interstitial boron just below the Co/Si-terminated (100) surface of CoSi, B areal density 1.3 nm⁻², energetically preferred site between 2.15 and 4.3 Å deep / rev-vdW-DF2 (remark: this method missed its lab check on pure metals; metastable, as a structure with a displaced host atom lies lower; reference state: run without spin, though it may be magnetic) / energy relative to the B adatom: 1.08 eV
Si(100)-(2×1), with one F on each dimer atom, etch step (*Ge)2(*GeF)SiF + HF(g) → (*Ge)2SiF2 + *GeHF (HF breaking the Si-Ge dimer bond; Ge in place of three of the site's Si neighbours), 1.18 nm² cell / transition-state theory on HSE06-D3(BJ)//r²SCAN+rVV10 (remark: r2SCAN+rVV10 missed its lab check on barriers) / log10 of the rate in s⁻¹ at which a free site reacts over the barrier with the gas at 1 Torr, 25 °C: -14.8 / log10 of the rate in s⁻¹ at which a free site reacts over the barrier with the gas at 1 Torr, 250 °C: -7.1 / log10 of the rate in s⁻¹ at which a free site reacts over the barrier with the gas at 1 Torr, 600 °C: -3.0 / log10 of the rate constant (s⁻¹) from the adsorbed state at 25 °C: -10.0 / log10 of the rate constant (s⁻¹) from the adsorbed state at 250 °C: -0.1 / log10 of the rate constant (s⁻¹) from the adsorbed state at 600 °C: 5.1
gaseous SnH(NH2)3⁺, doublet, cation of: triamidohydridotin / ωB97X-D3(BJ) / distance from the tin centre to a ligand hydrogen atom: 1.676 angstrom / shortest center-to-ligand Sn-N distance: 1.962 angstrom / center-to-ligand d_max(Sn–N): 2.247 angstrom / H-Sn-N bond angle (min.): 99 deg / largest angle subtended at Sn by H and N: 121 deg / smallest N–Sn–N bond angle: 94 deg
amorphous InGaZnO4 quenched at 3 K/ps, Zn atom (bonded to 4 O; 3.80 Å from the defect) at an O vacancy holding one H (charge +1; as H on metal; the missing O was bonded to 2 In and 1 Zn; nearest metals Zn at 1.8 Å, In at 2.1 Å, In at 2.1 Å, Ga at 3.3 Å and Zn at 3.5 Å) / r²SCAN (remark: such values missed their lab check; a learned potential made the glass) / ⁶⁷Zn quadrupole coupling constant (C_Q): -21.0 MHz / η (EFG): 0.87